First-principles data

Calculations on BBrSe [Cc] with r2SCAN+rVV10 yield a magnetic moment of 0.00 μB/atom.
With r2SCAN+rVV10, we obtain for Cl3N3Ti [Cm] a magnetic moment of 0.00 μB/atom.